{"formula": "thermal ALD of Ir on Ir(111) from IrH(PF3)4, then NH3, then H2", "case": "doses: 10 Pa for 2 s then 100 Pa for 10 s then 100 Pa for 10 s, with 5 s purges", "xc": "a mean-field microkinetic model on RPBE//rev-vdW-DF2 (worse than guessing on published processes)", "remark": "this model missed its lab check; no growth of Ir; that may be false, as this functional puts deposition too far uphill", "net growth per cycle (GPC) of Ir at 100 °C [atoms/nm²]": 0.00, "net growth per cycle (GPC) of Ir at 200 °C [atoms/nm²]": 0.00, "net growth per cycle (GPC) of Ir at 300 °C [atoms/nm²]": 0.00, "net growth per cycle (GPC) of Ir at 400 °C [atoms/nm²]": 0.00}